{"compound": "stibioclaudetite (SbAsO3)", "space_group": "P21/c", "method": "HSE06+D3", "calculated band-gap energy [eV]": 4.46}